Calculated properties

the reaction Ni(acac)2* → Ni(CH3C(O)CC(CH3)O)(acac)* + H* on Al/Ni-terminated NiAl(110) precovered with 11.0 H per nm², 1.64 nm² cell, acac: acetylacetonate; harmonic transition-state theory on r²SCAN+rVV10//rev-vdW-DF2 (remark: the same calculation in rev-vdW-DF2 missed its lab check on clean surfaces' barriers; may be too fast, as any rise to the separated fragments isn't counted); log10 k_fwd (s⁻¹) at 200 °C: -14.1; log10 k_fwd (s⁻¹) at 300 °C: -9.5; log10 k_fwd (s⁻¹) at 400 °C: -6.3; log10 of the reactive sticking probability at 300 °C, assuming no blocking by the layer: -9.7
decomposition of Si2Cl6* to SiCl2SiCl3* + Cl* over silicon-terminated tetragonal MoSi2(112) with preadsorbed iodine (4.8 atoms/nm²), 1.24 nm² cell; harmonic transition-state theory on r²SCAN+rVV10//rev-vdW-DF2 (remark: the same calculation in rev-vdW-DF2 missed its lab check on clean surfaces' barriers; the barrier may be too high, as the path starts above the reactants' lowest state; the surface itself rearranges; the layer rearranges into a higher form than its reference, and a lower one may exist; may be too fast, as any rise to the separated fragments isn't counted); log10 k_fwd (s⁻¹) at 200 °C: -8.8; log10 k_fwd (s⁻¹) at 300 °C: -5.2; log10 k_fwd (s⁻¹) at 400 °C: -2.7; log10 of the reactive sticking probability at 300 °C, assuming no blocking by the layer: -18.7
H loss from cyclo[CH2CH2CH2CH2CHCH]* to the surface, giving cyclo[CH2CH2CH2CHCHCH]* + H*, on Si/Ti-terminated Ti5Si3(0001); harmonic transition-state theory on rev-vdW-DF2 (remark: this method missed its lab check on barriers; the program warned about an electronic state); log10 k_fwd (s⁻¹) at 200 °C: 8.4; log10 k_fwd (s⁻¹) at 300 °C: 9.3; log10 k_fwd (s⁻¹) at 400 °C: 9.9; log10 of the backward rate constant in site⁻¹ s⁻¹ at 300 °C and unit coverages: -0.1; log10 of the reactive sticking probability at 300 °C: 0.0
reaction of adsorbed Al(CH3)2Cl2 with adsorbed ZrCl3 to adsorbed Zr(CH3)Cl3 and adsorbed Al(CH3)Cl2 on Al-terminated D0₂₃-ZrAl3(110); harmonic transition-state theory on optB88-vdW//rev-vdW-DF2 (remark: the same calculation in rev-vdW-DF2 missed its lab check on barriers; the saddle is only one stage's, and another may be higher; DFT didn't follow the whole path); log10 of the forward rate constant in s⁻¹ at 200 °C, per site at unit coverages: 4.9; log10 of the forward rate constant in s⁻¹ at 300 °C, per site at unit coverages: 6.1; log10 of the forward rate constant in s⁻¹ at 400 °C, per site at unit coverages: 7.0; log10 of the backward rate constant in site⁻¹ s⁻¹ at 300 °C and unit coverages: 0.6
loss of one H atom from adsorbed Ir(CH2CHCH2)(CO)3 to the Ir(211) surface, leaving Ir(CH2CCH2)(CO)3* and H*, at a hydrogen precoverage of 5.5 atoms per nm², 1.82 nm² cell; harmonic transition-state theory on r²SCAN+rVV10//rev-vdW-DF2 (remark: the same calculation in rev-vdW-DF2 missed its lab check on clean surfaces' barriers; an adsorbed state may be short-lived; it may split as it lands; may be too fast, as any rise to the separated fragments isn't counted); log10 k_fwd (s⁻¹) at 200 °C: 11.6; log10 k_fwd (s⁻¹) at 300 °C: 11.7; log10 k_fwd (s⁻¹) at 400 °C: 11.8
CH3CH2OH* → CH3CHOH* + H* on Cp-precovered Ru(0001) (1.9 Cp/nm²), 1.59 nm² cell; harmonic transition-state theory on rev-vdW-DF2 (remark: this method missed its lab check on clean surfaces' barriers); log10 k_fwd (s⁻¹) at 200 °C: 6.5; log10 k_fwd (s⁻¹) at 300 °C: 7.5; log10 k_fwd (s⁻¹) at 400 °C: 8.3; log10 of the backward rate constant in site⁻¹ s⁻¹ at 300 °C and unit coverages: 5.9
CHCHCCHC* dissociation into CHCCHC* and CH* on Rh(100); harmonic transition-state theory on rev-vdW-DF2 (remark: this method missed its lab check on barriers); log10 k_fwd (s⁻¹) at 200 °C: 4.0; log10 k_fwd (s⁻¹) at 300 °C: 5.7; log10 k_fwd (s⁻¹) at 400 °C: 6.8; log10 of the backward rate constant in site⁻¹ s⁻¹ at 300 °C and unit coverages: -0.8
reaction MoCp(CO)2(NO)* + O* → MoCp(CO)(NO)* + CO2* on Mo(110) precovered with 11.4 O per nm², 1.75 nm² cell; harmonic transition-state theory on rev-vdW-DF2 (remark: this method missed its lab check on clean surfaces' barriers; the layer rearranges into a higher form than its reference, and a lower one may exist; the layer rearranges into a lower form than its reference; the layer has a lower arrangement that the search missed; may be too fast, as any rise to the separated fragments isn't counted); log10 of the forward rate constant in s⁻¹ at 200 °C, per site at unit coverages: -9.7; log10 of the forward rate constant in s⁻¹ at 300 °C, per site at unit coverages: -5.6; log10 of the forward rate constant in s⁻¹ at 400 °C, per site at unit coverages: -2.7